DFT results

MgDy4S7 in No. 12
functional: r2SCAN+rVV10
formation enthalpy: -2.28 eV per atom

AlHf2C MAX phase in No. 194
functional: r2SCAN+rVV10
formation enthalpy: -0.79 eV per atom

TiMn2O4 in No. 95
functional: r2SCAN+U
formation enthalpy: -2.59 eV per atom
measured: formation enthalpy = -1750 kJ/mol (tetragonal, 298 K)

Nb2SrO4 in No. 57
functional: r2SCANh
formation enthalpy: -2.91 eV per atom

Ca2SiO4 in P-3m1
functional: r2SCAN
formation enthalpy: -3.22 eV per atom
measured: Ca2SiO4 (phase not stated): formation enthalpy = -538.5 kcal/mol (298 K)

Rh2La3Ge3 in No. 63
functional: r2SCAN
formation enthalpy: -0.93 eV per atom

Zr3SiN in Cmcm
functional: r2SCAN
formation enthalpy: -1.30 eV per atom

AuCsTe in No. 51
functional: rev-vdW-DF2
formation enthalpy: -0.70 eV per atom

PoO2 in Fm-3m
functional: B3LYP
formation enthalpy: -0.86 eV per atom
measured: formation enthalpy = -60 kcal/mol (298 K)

SnAl2Te in No. 122
functional: r2SCAN+rVV10
formation enthalpy: -0.14 eV per atom

VCrMgO4 in No. 74
functional: r2SCAN+U
formation enthalpy: -2.66 eV per atom

GaCs6Sb3 in No. 11
functional: r2SCAN
formation enthalpy: -0.60 eV per atom

Ti3Ta2C4 in P-3m1
functional: r2SCAN
formation enthalpy: -0.91 eV per atom

MgInF5 in C2/c
functional: r2SCAN
formation enthalpy: -3.24 eV per atom

CoCaF6 in No. 148
functional: r2SCAN+U
formation enthalpy: -2.70 eV per atom

SnLuSbO6 in No. 149
functional: HSE06
formation enthalpy: -2.16 eV per atom